First-principles data

r²SCAN run on CaMg3Al8 (P3m1), Sn_Al center (site 4 of 4), 1 out of 24 finished: substitutional energy = 0.4 eV